Simulation summary

* ScSbSeTe$_{2}$, 2D sheet: RPBE (remark: doubtful) ionization potential (IP) 5.66 eV
* BiSb$_{3}$Se$_{6}$, 2D sheet: revPBE ionization potential (IP) 5.36 eV
* Hf$_{2}$PtSnS$_{8}$, 2D sheet: r²SCAN ionization potential (IP) 6.57 eV
* germanium selenide (GeSe), 2D sheet, uniaxially strained in-plane by -1.6%, normal to a shortest lattice vector: LAK (remark: doubtful) ionization potential (IP) 6.27 eV
* VReSe$_{2}$S$_{2}$, 2D sheet, uniaxially strained in-plane by +0.5%, normal to a shortest lattice vector: PW91 (remark: doubtful) ionization potential (IP) 5.29 eV
* MgHgBr$_{4}$, 2D sheet: GGA-PBEsol ionization potential (IP) 6.88 eV
* In$_{2}$PBr, 2D sheet: PBE+D3(BJ) (remark: doubtful: the k-points may have missed a band edge, or a crossing of bands) ionization potential (IP) 5.56 eV
* tellurium monoiodide (TeI), 2D sheet, isotropic in-plane strain of -0.75%: PBE+D3 ionization potential (IP) 5.03 eV